Calculated properties

Calculations on the (100) surface plane of orthorhombic BaIn5Ir2 (space group Immm) (10.9 Å thick) with r²SCAN+SOC yield a work function of 3.86 eV.
Calculations on the (101) surface plane of tetragonal manganese aluminum (space group P4/mmm) (10.7 Å thick) with PBEsol yield a work function of 4.67 eV.
With PBEsol, we obtain for the (110) surface plane of cubic GaIrRuV (space group F-43m) (8.5 Å thick) a work function of 4.70 eV.
With r2SCAN, we obtain for an As substitutional on Se (site 2 of 3) in a sheet of Mo2SSe3 (1 in every 18 substituted) (remark: doubtful) a work function of 5.90 eV.